TiO2 in the rutile structure with Y on 1 of the Ti sites and Li on 1 of the interstitial sites in 16 formula units, most stable configuration found, cell and ions fully relaxed, P1 symmetry, ideal rutile axes (a ≤ b) | PBEsol (remark: not checked against measurements; the rutile cell can't hold a distortion that may lower it; undoped rutile TiO2 comes out much too soft; includes local shifts around the defects) | mean polar displacement of Ti along a 0.014 Å | mean polar displacement of Ti along b 0.022 Å | mean polar displacement of Ti along c 0.010 Å | ionic polarization from formal charges 5.2 μC/cm²